Simulation summary

rev-vdW-DF2//r²SCAN+rVV10 predicts that the removal of one surface atom as SiCl3(g) on Si(111) with a full top-site H termination (one H per top Si atom) after adsorbing 3.5 HCl per nm² (surface unit cell of 1.15 nm²) (remark: not checked against measurements; a rebuilt layer, which a real surface needn't reach; an upper bound) has an energy required for removal at the least strongly held site found, any ligands being taken from the surface of 3.05 eV.